Computed values

Calculations on a two-dimensional structure of Mg<sub>2</sub>Ga<sub>2</sub>S<sub>2</sub>Se<sub>3</sub> (space group No. 164) (layer count 1) with LDA yield a theoretical lowest direct bandgap of 0.800 eV.
Calculations on a vanadium-on-Mn substitution in MnAl<sub>12</sub> (space group No. 204) (1 of 4 replaced) with HSE06 yield a N(E) within ~0.4 eV of E<sub>F</sub> of 0.259 states/eV per atom.
With HSE06, we obtain for an YFeB(100) slab (space group No. 129) (7.0 Å thick) a N(E) within ~0.2 eV of E<sub>F</sub> of 0.341 states/eV per atom, a spin polarization near the Fermi level of 22.98 % and a largest atomic spin magnetic moment of 2.575 μB.
With PBEsol, we obtain for a Zr-on-Bi substitution in Ca<sub>2</sub>BiAsO<sub>6</sub> (space group No. 36) (1 of 4 replaced) (remark: doubtful) a theoretical largest gap near E<sub>F</sub> of 1.877 eV.
With HSE06, we obtain for a Sr<sub>2</sub>BeP<sub>2</sub>(100) slab (space group No. 36) (3.9 Å thick) (remark: doubtful: it includes the strain energy of another functional's geometry) a surface energy per unit area of 0.62 J/m².
Calculations on a (100)-oriented film of Y<sub>2</sub>NBi (thickness: approx. 11 Å, indexing: ordered cell, substitution: Al for outermost Y) with r2SCAN yield an E<sub>vac</sub> − E<sub>F</sub> of 3.78 eV.
Calculations on the neutral N interstitial in Sc<sub>3</sub>ZnO (space group No. 176) (30 atoms/cell) with LDA yield a N(E) within ~0.4 eV of E<sub>F</sub> of 0.772 states/eV per atom.
With r²SCAN+SOC, we obtain for a Cs<sub>2</sub>TiClBr<sub>5</sub>(100) slab (space group No. 107) (7.5 Å thick) (remark: doubtful: it includes the strain energy of another functional's geometry) a surface energy per unit area of 0.10 J/m².
With LDA, we obtain for the (010) surface of BaPdIn (space group C2/m) (4.7 Å film) an E<sub>vac</sub> − E<sub>F</sub> of 2.73 eV.
With PBEsol, we obtain for a neutral O vacancy (5-fold site) in Na4TcO5 (space group I4) (30-atom cell) a N(E) within ~0.4 eV of E<sub>F</sub> of 0.545 states/eV per atom.
With PBEsol, we obtain for Ca<sub>2</sub>MnV<sub>2</sub>O<sub>8</sub> (space group No. 12) a magnetic moment per atom of 0.38 Bohr magnetons per atom.
Calculations on an IrSbAs(100) slab (space group No. 14) (11.6 Å thick) with r2SCAN yield a surface energy per unit area of 1.24 J/m².
Calculations on the (10-10) surface of Y3PtAl3Si2 (space group P-62m) (17.8 Å film) with HSE06 yield an E<sub>vac</sub> − E<sub>F</sub> of 2.92 eV.
Calculations on W<sub>3</sub>Ir<sub>2</sub>Ni (space group No. 38) with r2SCAN yield a N(E) within ~0.4 eV of E<sub>F</sub> of 0.694 states/eV per atom.
Calculations on Cl6KRb2Ti (space group R-3) with HISS yield a magnetic moment per atom of 0.10 Bohr magnetons per atom.
Calculations on Fe substituting for Mn in Mn2SCl2 (space group C2/m) (1 in 12) with TASK yield a theoretical electronic gap between occupied and empty levels of 1.077 eV.
Calculations on a PdNiCu<sub>2</sub>(11-20) slab (space group No. 166) (5.2 Å thick) with HSEsol yield a magnetic moment per atom of 0.25 Bohr magnetons per atom.
Calculations on an Al-on-S substitution (site 2 of 3) in zirconium trisulfide (ZrS<sub>3</sub>) (space group No. 11) (1 of 36 replaced) with LDA (remark: doubtful) yield a net spin magnetization integrated over the cell of 0.000 μB and a largest atomic spin magnetic moment of 0.000 μB.
Calculations on Ti<sub>3</sub>Ir<sub>2</sub>NiGa<sub>2</sub>Si (space group No. 38) with PBEsol yield a compression modulus of 197 GPa.
With PBEsol, we obtain for a neutral Te interstitial in La<sub>3</sub>Bi<sub>2</sub>Te (space group No. 164) (24-atom simulation cell, with respect to the elemental phases) a ΔE<sub>f</sub> of 1.73 eV.
With rMS-RPBEl, we obtain for a neutral Te vacancy (site 5 of 5) in La<sub>4</sub>SbTe<sub>7</sub> (space group No. 115) (24-atom simulation cell, with respect to the elemental phases) (remark: doubtful: it includes the strain energy of another functional's geometry) a ΔE<sub>f</sub> of 3.23 eV.
With PBEsol+DMFT, we obtain for Al substituting for Ga in Mn2Ir2Co2GaSi (space group P-4m2) (1 in 4) a largest long-lived d-shell local moment in the paramagnetic state of 3.602 μB and a highest instantaneous on-site magnetic moment of the d electrons of 3.754 μB.
Calculations on a Hf<sub>2</sub>Rh<sub>2</sub>In(100) slab (space group No. 127) (11.3 Å thick) with HSE06 yield a theoretical VBM–CBM gap of 0.00 eV.
With rVV10, we obtain for a Sb-on-Nb substitution in NbW<sub>2</sub>S<sub>3</sub>Se<sub>3</sub> (space group No. 156) (1 of 4 replaced) a N(E) within ~0.4 eV of E<sub>F</sub> of 0.192 states/eV per atom.